{"formula": "Rb₂ReCl₆", "sg": "Fm3̄m, cubic", "case": "on the lattice of K2ReCl6", "xc": "DFT (r2SCAN)", "photon energy at which the absorption coefficient reaches 10 μm⁻¹ [eV]": 3.437, "reflectivity at 589 nm [%]": 11.32, "optical constant n at 589 nm": 2.014, "Im(ñ) at 589 nm": 0.000, "optical constant n at 193 nm": 1.780, "Im(ñ) at 193 nm": 0.446}
{"formula": "UAu₂", "sg": "P6/mmm, hexagonal", "xc": "hybrid DFT (HSE06)", "remark": "not the ground state; doubtful: it relaxed to a cell whose proportions differ from the given one's by over 8%; without LO-TO splitting", "highest-frequency Γ mode without LO–TO splitting [cm⁻¹]": 148}
{"formula": "Cu₆S₅Se", "sg": "R3m, rhombohedral", "xc": "PET-OMAD-S (machine-learned potential)", "enthalpy of formation [eV atom⁻¹]": -0.20}
{"formula": "CrMnPt6", "sg": "P4/mmm", "xc": "SevenNet-0 (machine-learned potential)", "mean atomic volume [A^3/atom]": 15.3}
{"formula": "scheelite-type barium tungsten oxide", "sg": "I4₁/a, tetragonal", "case": "+2.25% shear strain between [001] and [110]", "xc": "mBEEF", "remark": "doubtful", "effective mass of electrons [mₑ]": 3.00}
{"formula": "HgCdSTe", "sg": "R3m, rhombohedral", "case": "+2% biaxial strain in the (0001) plane, other dimensions held", "xc": "DFT (r2SCAN)", "average nearest-neighbor distance [Å]": 2.655, "d_min(Hg–first shell) [Å]": 2.708, "maximum first-shell Hg–neighbour separation r_max [Å]": 2.844}
{"formula": "MgHg₂Pb₂Te₅", "sg": "Imm2, orthorhombic", "xc": "SCAN", "calculated smallest valence-to-conduction band gap at the same k-point [eV]": 0.759}
{"formula": "InGa₃Al₄N₈", "sg": "P3m1, trigonal", "xc": "DFT (r2SCAN)", "mean atomic volume [A^3/atom]": 11.4}
{"formula": "Zr₄N₃", "sg": "R3m, rhombohedral", "case": "+0.8% biaxial strain in the (0001) plane", "xc": "DFT (LDA)", "elastic strain energy [meV per atom]": 2.490, "half-trace of the in-plane stress tensor (compression negative) [GPa]": 3.375}
{"formula": "HfNbSe₃Te", "sg": "Pm, monoclinic", "xc": "HSE03", "calculated electronic band gap [eV]": 0.00}
{"formula": "K₂MnFCl₄", "sg": "P4/mmm, tetragonal", "xc": "SevenNet-0 (machine-learned potential)", "compression modulus [GPa]": 19}
{"formula": "CsRbNa₂Cd₂O₄", "sg": "C2, monoclinic", "case": "-1.2% biaxial strain in the (001) plane", "xc": "DFT (r2SCAN)", "mean atomic volume [A^3/atom]": 18.4}
{"formula": "Mg₂FeIr₄Ge₃", "sg": "P4̄m2, tetragonal", "xc": "PET-OMat-S (machine-learned potential)", "enthalpy of formation [eV atom⁻¹]": -0.28}
{"formula": "rhombohedral LaFeO3", "sg": "R-3c", "case": "+1% uniaxial strain along [11-20]", "xc": "DFT (LDA)", "remark": "doubtful: the cells may differ in a second way, such as a distortion that only some of them made, so their differences needn't come from the stated change", "magnetic moment [μB per atom]": 0.79, "measured": "unstrained LaFeO3 (orthorhombic perovskite, Pnma): saturation moment per atom = 0.0088 μB (single crystal, in a saturating field, weak ferromagnetic moment of canted antiferromagnet, bulk)"}
{"formula": "TaPd", "sg": "P4/nmm, tetragonal", "xc": "r2SCAN+SOC", "electronic DOS in a window of about ±0.2 eV centered on the Fermi energy [states/eV per atom]": 0.540}
{"formula": "HfPdAuAl", "sg": "F4̄3m, cubic", "xc": "DFT (r2SCAN)", "mean atomic volume [A^3/atom]": 17.0}
{"formula": "RbMoBr₆", "sg": "R3̄m, rhombohedral", "xc": "DFT (r2SCAN)", "largest local magnetic moment (spin contribution) [Bohr magnetons]": 0.952}
{"formula": "HgI", "sg": "P63mc", "case": "at 0.5 GPa", "xc": "DFT (LDA)", "remark": "doubtful", "electronic DOS in a window of about ±0.2 eV centered on the Fermi energy [states/eV per atom]": 0.415, "Fermi-surface average of v_F [10⁵ m/s]": 3.573}
{"formula": "tin ditelluride (SnTe₂)", "sg": "Pa3̄, cubic", "case": "+3% biaxial strain in the (111) plane", "xc": "r2SCAN+SOC", "remark": "doubtful", "electronic DOS in a window of about ±0.4 eV centered on the Fermi energy [states/eV per atom]": 0.450}
{"formula": "ZrSnS4", "sg": "P-4m2", "xc": "PET-OMat-S (machine-learned potential)", "compression modulus [GPa]": 37}
{"formula": "NaCrS2", "sg": "P-3m1", "case": "on the lattice of NaRhS2", "xc": "DFT (r2SCAN)", "G_H [GPa]": 45.17, "isotropic Young's modulus in the Voigt–Reuss–Hill (VRH) scheme [GPa]": 111.4, "C11 [GPa]": 143.7, "C12 [GPa]": 41.19, "C13 [GPa]": 34.30, "C33 [GPa]": 121.8}
{"formula": "CsCl-type IrAl", "case": "-0.75% biaxial strain in the (111) plane", "xc": "SCAN+rVV10", "remark": "doubtful", "Fermi-surface average of v_F [10⁵ m/s]": 4.517}
{"formula": "CsNa₂PO₄", "sg": "I4̄2m, tetragonal", "case": "on the lattice of CsNa2VO4", "xc": "hybrid DFT (HSE06)", "effective mass of electrons [mₑ]": 0.46}
{"formula": "Mg₂GeSe₄", "sg": "Fd3̄m, cubic", "case": "-0.75% biaxial strain in the (001) plane", "xc": "DFT (r2SCAN)", "mean atomic volume [A^3/atom]": 22.8}
{"formula": "Sr₃SnH₂", "sg": "Cmcm, orthorhombic", "xc": "DFT (PBEsol)", "mean atomic volume [A^3/atom]": 26.1}
{"formula": "Ruddlesden-Popper Ba2ZrO4", "sg": "I4/mmm", "case": "+3% uniaxial strain along [001]", "xc": "DFT (r2SCAN)", "median ħω of optical transitions [eV]": 8.698, "elastic strain energy [meV per atom]": 6.674, "axial stress under uniaxial loading (tensile positive) [GPa]": 4.266}
{"formula": "NaSeO₄", "sg": "P1̄, triclinic", "xc": "DFT (PBEsol)", "mean atomic volume [A^3/atom]": 14.4}
{"formula": "InAl₅B₂N₈", "sg": "P3m1, trigonal", "xc": "DFT (LDA)", "remark": "doubtful: it includes the strain energy of another functional's geometry", "enthalpy of formation [eV atom⁻¹]": -1.14}
{"formula": "Ti₂FeIr₂PdAl₂", "sg": "P4̄m2, tetragonal", "xc": "DFT (r2SCAN)", "lowest zone-center optical phonon frequency (negative if imaginary) [cm⁻¹]": 110.8}
{"formula": "TiPt₂Se₃Te₃", "sg": "P3m1, trigonal", "xc": "rVV10", "enthalpy of formation [eV atom⁻¹]": -0.44}
{"formula": "Zr2PtS6", "sg": "P-3m1", "xc": "r2SCAN+rVV10", "remark": "doubtful: it includes the strain energy of another functional's geometry", "enthalpy of formation [eV atom⁻¹]": -1.41}
{"formula": "TaNb₃N₄", "sg": "C2/c, monoclinic", "xc": "LDA (VWN)", "remark": "doubtful: it includes the strain energy of another functional's geometry", "energy per atom referenced to the Pmm2 atomic arrangement [meV per atom]": -0.894}